normal Si–Si bond plus one extra N atom near the interface of SiO2 with Si0.75Ge0.25(001) pseudomorphically strained to Si, distance from interface 1 into the Si0.75Ge0.25: 1.6 Å by HISS (remark: one site in one model; the defect moves or rebonds away from this site; its rebonding leaves an atom further out short of a bond; the same calculation in HSE06 missed its lab check) → (+1/-1) charge transition level above the VBM of Si0.75Ge0.25 0.97 eV